Simulation summary

ordered AgI0.75Cl0.25 (space group Pm-3m)
functional: GFN1-xTB (tight binding)
average volume per atom: 27.4 Å³/atom

NaAuZn2Sn (space group I4mm)
functional: AM05
formation energy: -0.11 eV/atom